DFT results

crystal  case  theory  remark  C_Q (e²qQ/h) of ¹⁷O [MHz]  ηQ
amorphous Ga-Zn oxide (Ga:Zn = 1:2)  O atom (bonded to 1 Ga and 3 Zn; to 2 Ga and 2 Zn without the defect; 1.87 Å from the defect) at an O vacancy (charge +2; the missing O was bonded to 4 Zn; nearest metals Zn at 1.9 Å, Zn at 2.1 Å, Zn at 2.4 Å, Zn at 3.0 Å and Zn at 3.3 Å)  r2SCAN  such values missed their lab check; a learned potential made the glass; the sign means little, as η is near 1  -2.70  0.90